Computed values

According to r²SCAN+SOC, the point defect Cd_Si in C40 titanium disilicide (P6222) (5.56% Cd) has an average DOS within approximately ±0.4 eV of the Fermi level of 0.467 states/eV per atom.

At the DFT (PBEsol) level, the neutral point defect Sn_Te (next to 1 Ag, 2 In and 3 Sn) in AgSn2InTe4 (P2/m) (32-atom cell, from the pure elements) shows a formation energy E_f of 0.73 eV.

At the PBEsol+DMFT level, a (100) slab of MnFeCoNi (I-4m2) (3.5 Å film) shows a largest screened d-shell local moment in the paramagnetic phase of 3.905 Bohr magnetons and a largest instantaneous d-electron local moment of 3.989 Bohr magnetons.

According to r2SCAN meta-GGA, PtIn5 (C2/m) has an average DOS within approximately ±0.4 eV of the Fermi level of 0.226 states/eV per atom.

According to DFT-LDA, the point defect La_Pu in PuFe3B2 (P6/mmm) (25% La) has an average DOS within approximately ±0.4 eV of the Fermi level of 1.210 states/eV per atom, a spin polarisation of the electronic states near the Fermi level of 53.69 %, a net magnetic moment of the simulation cell (spin only) of 7.077 Bohr magnetons and a largest atomic spin magnetic moment of 3.816 Bohr magnetons.

According to PET-OMat-S (machine-learned potential), the point defect Mg_Ag in BaLa3Ag4 (P4/mmm) (1 in 16) has a substitution energy of 0.33 eV.

According to HSE06 hybrid DFT, a (100) slab of Ca4PbTe5 (I4/mmm) (4.5 Å film) has a calculated E_g^dir of 2.527 eV.

According to DFT (PBEsol), Sc substituting for Li (site 1 of 2) in hexagonal LiO (P63/mmc) (1 in 16) has a substitution energy of -3.44 eV.